First-principles data

crystal & system & method & remark & result \\
\hline
adsorbate-free rutile-type TiO2(110) & ordered monolayer of the thiol C7H8S (R-SH → RS* + H*, R = benzyl, H* on a surface anion) & rev-vdW-DF2 & not checked against measurements; sensitive to the slab's thickness; a small difference, which magnifies errors; at one density or more, not every molecule is bonded to the surface; at one density or more, protons moved, so the layer isn't quite the equation's product & reaction energy per added molecule (on going from 3.49 to 5.23 per nm², negative if favourable) -0.3 eV \\
Pt(111) (clean surface) & ordered monolayer of the carboxylic acid C19H38O2 (R-COOH → RCOO* + ½ H2, R = octadecyl) & BEEF-vdW on rev-vdW-DF2 geometries & not checked against measurements; a small difference, which magnifies errors & reaction energy per added molecule (on going from 3.75 to 4.28 per nm², negative if favourable) -1.5 eV; reaction energy per added molecule (on going from 4.28 to 5.00 per nm², negative if favourable) 0.4 eV \\